Na<sub>2</sub>Li<sub>2</sub>HfO<sub>4</sub> (C2/m, monoclinic)
functional: HSE
computed E<sub>g</sub>: 4.9 eV

Ta<sub>2</sub>W<sub>2</sub>Mo (10-11) (R-3m, rhombohedral), slab thickness = 11.3 Å
functional: HSE
computed E<sub>g</sub>: 0.0 eV

Zr2Ti3Si4 (P21/c)
functional: r²SCAN+SOC
computed E<sub>g</sub>: 0.0 eV

SrLa<sub>4</sub>Pt<sub>4</sub>, film, in (100) orientation,, slab thickness of about 10 Å, indexed in the ordered cell, La atoms nearest the surface replaced with Y
functional: HISS
computed E<sub>g</sub>: 0.0 eV